First-principles data

wurtzite AlN with 8.33% Ca and 8.33% Hf on the cation sublattice, (0001) thin film under +3% biaxial strain, one quasirandom Al₄₀Ca₄Hf₄N₄₈ supercell, monodomain state by r²SCAN (remark: the same calculation in r2SCAN+rVV10 missed its lab check) => piezoelectric charge constant d33,f of a clamped film, perpendicular to the film plane 11.09 pm/V
titanium-doped ZrO₂ in the polar Pca2_1 phase, Ti on 6.25% of cation sites, (111)-oriented film, ε = -3% (biaxial), one Zr₃₀Ti₂O₆₄ special quasirandom structure, monodomain, x1 along the long cell axis, x3 along P referenced to fluorite by LDA (remark: not checked against measurements) => piezoelectric charge constant d33,f of a clamped film, perpendicular to the film plane -3.50 pm/V
polar orthorhombic (Pca21) Hf0.5Zr0.5O2 with Si on 6.25% of the cation sites and uncompensated vacancies on 1.56% of the O sites, stress-free, one quasi-random Hf15Zr15Si2O63 cell, single domain, axis 1 the long one and 3 along the polarization as counted from fluorite by LDA (remark: not checked against measurements) => effective thin-film piezoelectric constant d33,f, clamped in plane, along c -4.25 pm/V
wz-AlN with Hf and compensating vacancies on 6.25% and 2.08% of the cation lattice sites, respectively, (0001) thin film under +3% biaxial strain, one quasirandom Al₄₄Hf₃N₄₈ supercell, monodomain state by r²SCAN (remark: the same calculation in r2SCAN+rVV10 missed its lab check) => piezoelectric charge constant d33,f of a clamped film, perpendicular to the film plane 10.35 pm/V
HfO₂:(La,Ta) in the polar Pca2₁ phase, on 12.5% and 12.5% of cation sites respectively, unstressed, one Hf₂₄La₄Ta₄O₆₄ special quasi-random structure, single-domain, long axis labelled 1, positive 3 along the polarization relative to the fluorite parent phase by PBEsol (remark: not checked against measurements; the polar phase is strongly distorted) => effective thin-film piezoelectric constant d33,f, clamped in plane, along c -9.81 pm/V
polar orthorhombic (Pca21) ZrO₂ with Zn on 3.12% of the cation sites and compensating vacancies on 1.56% of the O sites, (001)-oriented film, ε = -2% (biaxial), one Zr₃₁ZnO₆₃ special quasirandom structure, monodomain, x1 along the long cell axis, x3 along P referenced to fluorite by LDA (remark: not checked against measurements; functionals disagree widely) => piezoelectric charge constant d33,f of a clamped film, perpendicular to the film plane -2.85 pm/V
cerium-doped HfO₂ in the polar Pca2_1 phase, Ce on 6.25% of cation sites, (001)-oriented film, ε = -2% (biaxial), one Hf₃₀Ce₂O₆₄ special quasirandom structure, monodomain, x1 along the long cell axis, x3 along P referenced to fluorite by r²SCAN+rVV10 (remark: not checked against measurements) => piezoelectric charge constant d33,f of a clamped film, perpendicular to the film plane -2.15 pm/V
Hf₀.₅Zr₀.₅O₂ doped with 12.5% W (cation-site basis) in the polar orthorhombic Pca2_1 phase, with 6.25% cation vacancies (cation-site basis) as charge compensation, unstressed, one Zr₁₄Hf₁₂W₄O₆₄ special quasi-random structure, single-domain, long axis labelled 1, positive 3 along the polarization relative to the fluorite parent phase by r²SCAN (remark: not checked against measurements; the polar phase is strongly distorted; functionals disagree widely) => effective thin-film piezoelectric constant d33,f, clamped in plane, along c -4.25 pm/V
wurtzite GaN alloyed with B at 16.7% of the cation sites, (0001) thin film under -1% biaxial strain, one quasirandom Ga₄₀B₈N₄₈ supercell, monodomain state by PBEsol (remark: the same calculation in r2SCAN+rVV10 missed its lab check; functionals disagree widely) => piezoelectric charge constant d33,f of a clamped film, perpendicular to the film plane -0.37 pm/V
wurtzite Al₀.₆₇Sc₀.₃₃N alloyed with La at 8.33% of the cation sites, (0001) thin film under +2% biaxial strain, one quasirandom Al₂₈Sc₁₆La₄N₄₈ supercell, monodomain state by LDA (remark: the same calculation in r2SCAN+rVV10 missed its lab check) => piezoelectric charge constant d33,f of a clamped film, perpendicular to the film plane 19.51 pm/V
wurtzite AlN with Zr on 6.25% of the cation sites and compensating vacancies on 2.08% of the cation sites, (0001) film at -2% biaxial strain, one quasi-random Al44Zr3N48 cell, single domain by r²SCAN (remark: the same calculation in r2SCAN+rVV10 missed its lab check) => piezoelectric charge constant d33,f of a clamped film, perpendicular to the film plane 5.68 pm/V
polar orthorhombic (Pca21) Hf0.5Zr0.5O2 with Dy on 18.8% of the cation sites and compensating vacancies on 4.69% of the O sites, stress-free, one quasi-random Hf13Zr13Dy6O61 cell, single domain, axis 1 the long one and 3 along the polarization as counted from fluorite by LDA (remark: not checked against measurements; the polar phase is strongly distorted; a more distorted form of the stress-free polar phase is lower; functionals disagree widely) => effective thin-film piezoelectric constant d33,f, clamped in plane, along c 0.25 pm/V
polar orthorhombic (Pca21) HfO₂ with Ba on 3.12% of the cation sites and compensating vacancies on 1.56% of the O sites, (001)-oriented film, ε = -2% (biaxial), one Hf₃₁BaO₆₃ special quasirandom structure, monodomain, x1 along the long cell axis, x3 along P referenced to fluorite by r²SCAN+rVV10 (remark: not checked against measurements) => piezoelectric charge constant d33,f of a clamped film, perpendicular to the film plane -2.19 pm/V
wurtzite AlN with B on 8.33% of the cation sites, (0001) film at 0% biaxial strain, one quasi-random Al44B4N48 cell, single domain by PBEsol (remark: the same calculation in r2SCAN+rVV10 missed its lab check) => piezoelectric charge constant d33,f of a clamped film, perpendicular to the film plane 4.12 pm/V
wurtzite GaN alloyed with Gd at 16.7% of the cation sites, (0001) thin film under +2% biaxial strain, one quasirandom Ga₄₀Gd₈N₄₈ supercell, monodomain state by r²SCAN (remark: the same calculation in r2SCAN+rVV10 missed its lab check) => piezoelectric charge constant d33,f of a clamped film, perpendicular to the film plane 5.77 pm/V
wurtzite AlN alloyed with La at 16.7% of the cation sites, (0001) thin film under 0% biaxial strain, one quasirandom Al₄₀La₈N₄₈ supercell, monodomain state by LDA (remark: the same calculation in r2SCAN+rVV10 missed its lab check) => piezoelectric charge constant d33,f of a clamped film, perpendicular to the film plane 4.61 pm/V
polar orthorhombic (Pca21) ZrO2 with Sr on 3.12% of the cation sites and compensating vacancies on 1.56% of the O sites, (001) film at -2% biaxial strain, one quasi-random Zr31SrO63 cell, single domain, axis 1 the long one and 3 along the polarization as counted from fluorite by r²SCAN (remark: not checked against measurements; functionals disagree widely) => piezoelectric charge constant d33,f of a clamped film, perpendicular to the film plane -2.02 pm/V
wurtzite GaN alloyed with B at 8.33% of the cation sites, (0001) thin film under -3% biaxial strain, one quasirandom Ga₄₄B₄N₄₈ supercell, monodomain state by r²SCAN+rVV10 (remark: this method missed its lab check; functionals disagree widely) => piezoelectric charge constant d33,f of a clamped film, perpendicular to the film plane 0.13 pm/V
polar orthorhombic (Pca21) ZrO₂ with Sc on 6.25% of the cation sites and compensating vacancies on 1.56% of the O sites, (001)-oriented film, ε = -3% (biaxial), one Zr₃₀Sc₂O₆₃ special quasirandom structure, monodomain, x1 along the long cell axis, x3 along P referenced to fluorite by r²SCAN (remark: not checked against measurements; functionals disagree widely) => piezoelectric charge constant d33,f of a clamped film, perpendicular to the film plane -0.31 pm/V
wurtzite GaN with Lu on 8.33% of the cation sites, (0001) film at -2% biaxial strain, one quasi-random Ga44Lu4N48 cell, single domain by LDA (remark: the same calculation in r2SCAN+rVV10 missed its lab check) => piezoelectric charge constant d33,f of a clamped film, perpendicular to the film plane 1.74 pm/V
polar orthorhombic (Pca21) HfO₂ with Al on 6.25% of the cation sites and compensating vacancies on 1.56% of the O sites, (001)-oriented film, ε = +2% (biaxial), one Hf₃₀Al₂O₆₃ special quasirandom structure, monodomain, x1 along the long cell axis, x3 along P referenced to fluorite by r²SCAN+rVV10 (remark: not checked against measurements) => piezoelectric charge constant d33,f of a clamped film, perpendicular to the film plane -4.84 pm/V
polar orthorhombic (Pca21) ZrO₂ with Ca on 3.12% of the cation sites and compensating vacancies on 1.56% of the O sites, (111)-oriented film, ε = -3% (biaxial), one Zr₃₁CaO₆₃ special quasirandom structure, monodomain, x1 along the long cell axis, x3 along P referenced to fluorite by LDA (remark: not checked against measurements) => piezoelectric charge constant d33,f of a clamped film, perpendicular to the film plane -7.18 pm/V
polar orthorhombic (Pca21) HfO₂ with Sc on 6.25% of the cation sites and compensating vacancies on 1.56% of the O sites, (001)-oriented film, ε = 0% (biaxial), one Hf₃₀Sc₂O₆₃ special quasirandom structure, monodomain, x1 along the long cell axis, x3 along P referenced to fluorite by LDA (remark: not checked against measurements) => piezoelectric charge constant d33,f of a clamped film, perpendicular to the film plane -3.30 pm/V
Hf₀.₅Zr₀.₅O₂, polar orthorhombic phase (Pca21), (011)-oriented film, ε = -3% (biaxial), one Hf₁₆Zr₁₆O₆₄ special quasirandom structure, monodomain, x1 along the long cell axis, x3 along P referenced to fluorite by r²SCAN+rVV10 (remark: not checked against measurements) => piezoelectric charge constant d33,f of a clamped film, perpendicular to the film plane -0.99 pm/V